DFT results

We ran r2SCAN on orthorhombic SrMg4Cu (Pmma, No. 51) and found that its resistivity times mean free path along worst axis is 28.7 ×10⁻¹⁶ Ω m². When monoclinic Mg4Ag3Ga4 (C2/m, No. 12) is calculated with r2SCAN, the resistivity times mean free path along worst axis is 25.5 ×10⁻¹⁶ Ω m². We ran r2SCAN on monoclinic Zr4Ti2C3S3 (C2/c, No. 15) and found that its resistivity times mean free path along worst axis is 68.0 ×10⁻¹⁶ Ω m². When orthorhombic Sc2Si3 (Fdd2, No. 43) is calculated with r2SCAN, the resistivity times mean free path along worst axis is 35.5 ×10⁻¹⁶ Ω m².